DFT results

When the reaction Ni(Cp)* + H* → Ni* + CpH* on Al-terminated NiAl(100) is calculated with r²SCAN+rVV10//rev-vdW-DF2 (remark: this method puts whole depositions too far uphill), the reaction energy (each species adsorbed separately) is 0.48 eV.